{"formula": "a single Ru adatom on Cu(100) with Zr in a quarter of its top layer", "xc": "DFT (PBEsol)", "remark": "not checked against measurements; the adatom is metastable, as it's lower once it enters or rearranges the surface; it may sink or react before it hops; probably depends on the cell's size; the added element's arrangement is assumed", "Ea for hopping along the fast-diffusion direction [eV]": 0.549, "surface exchange barrier [eV]": 0.021}
{"formula": "single silver atom on the ruthenium (0001) surface covered by a full monolayer of hydrogen at fcc hollow sites", "xc": "r²SCAN+rVV10", "remark": "this method missed its lab check on barriers", "Ea for hopping along the fast-diffusion direction [eV]": 0.234}